crystal	symmetry	functional	energy of formation [eV/atom]
Ca2TiWO6	#2	r²SCAN+U	-3.01
BaMgZn	#189	DFT (r2SCAN)	-0.12
Sc6RhAg	#139	DFT (r2SCAN)	-0.28
Li3MnAmN3	#148	DFT (r2SCAN)	-0.78
PmPuO4	R-3m	r²SCAN+U	-3.48
CsKB8O12F2	#150	DFT (r2SCAN)	-2.68
Hf3C2As	#194	DFT (r2SCAN)	-1.11
IrPt3Zn4	#123	DFT (r2SCAN)	-0.51